Calculated properties

| Compound | Space group | Theory | Result |
|---|---|---|---|
| NaMg2GaS4 | #82 | r²SCAN | density 2.44 g/cm³; energy above competing phases 66 meV/atom; cohesive energy 3.73 eV/atom |
| Nd2BeSb4 | #115 | r²SCAN+rVV10 | density 7.13 g/cm³; energy above competing phases -8 meV/atom; states at Fermi level 0.30 per eV per atom |